Computed values

According to GGA-PBEsol, HfO2 (polar orthorhombic Pca2₁) doped with Ba on 3.12% of the cation sublattice and charge-balanced by vacancies on 1.56% of O sites ((001) epitaxial film, +1% biaxial strain, alloy modeled by one Hf31BaO63 SQS, polarization reversal of 32 formula units along the lowest path found without constraints) (remark: not checked against measurements; the path passes a structure below both polar states) has a ferroelectric switching barrier of 30.7 meV per formula unit. According to HSE06 on r2SCAN+rVV10 geometries, wurtzite Al0.83Sc0.17N with 8.33% La on the cation sublattice (zero stress, single Al36Sc8La4N48 SQS, lowest-energy unconstrained switching path found, 48 f.u. reversed) (remark: not checked against measurements) has a ferroelectric switching barrier of 50.5 meV per formula unit. According to HSE06 on r2SCAN+rVV10 geometries, polar Pca2₁ ZrO2 with cation-site fractions of 6.25% In and 6.25% Nb (zero stress, single Zr28In2Nb2O64 SQS, lowest-energy unconstrained switching path found, 32 f.u. reversed) (remark: not checked against measurements; its saddle is one of uniform reversal) has a ferroelectric switching barrier of 33.2 meV per formula unit. According to DFT-LDA, charge-compensated Al/Si co-doped polar orthorhombic Hf0.5Zr0.5O2 (Pca2_1) with Al on 6.25% and Si on 3.12% of cation sites and vacancies on 1.56% of O sites (zero stress, single Zr15Hf14Al2SiO63 SQS, homogeneous polarization switching via Pbcm, O ions crossing the cation planes) (remark: not checked against measurements; the polar phase is strongly distorted) has a ferroelectric switching barrier of 151.4 meV per formula unit, a reaction energy of polarization switching, E_final − E_initial, without dopant rearrangement of 21.6 meV per formula unit and a Ps = ΔP/2 along the c axis of 79.8 μC cm⁻². At the HSE06 on r2SCAN+rVV10 geometries level, charge-compensated Al/Ce co-doped polar orthorhombic HfO2 (Pca2_1) with Al on 6.25% and Ce on 3.12% of cation sites and vacancies on 1.56% of O sites (σ = 0, Hf29Al2CeO63 SQS (one configuration), homogeneous P reversal through P4_2/nmc) (remark: not checked against measurements; the tetragonal structure is distorted) shows a ferroelectric switching barrier of 40.1 meV per formula unit. According to HSE06 on r2SCAN+rVV10 geometries, polar Pca2₁ ZrO2 with cation-site fractions of 6.25% La and 6.25% Nb (unstressed, a single quasi-random Zr28La2Nb2O64 supercell, uniform P reversal in which polar and spacer layers trade places) (remark: not checked against measurements) has a ferroelectric switching barrier of 24.0 meV per formula unit. According to r2SCAN+rVV10, HfO2 (polar orthorhombic Pca2₁) doped with Ca on 3.12% of the cation sublattice and charge-balanced by vacancies on 1.56% of O sites ((001) film, +2% biaxial strain, Hf31CaO63 SQS cell, homogeneous polarization switching with polar and spacer layers interchanged) (remark: not checked against measurements; the path passes a structure below both polar states) has a ferroelectric switching barrier of 17.3 meV per formula unit. According to r²SCAN, wurtzite AlN with 8.33% Sc on the cation sublattice (film orientation (0001), biaxial strain -3%, one Al44Sc4N48 SQS, switching path: uniform, via layered hexagonal) (remark: not checked against measurements) has a ferroelectric switching barrier of 645.2 meV per formula unit and a reaction energy of polarization switching, E_final − E_initial, without dopant rearrangement of 0.0 meV per formula unit.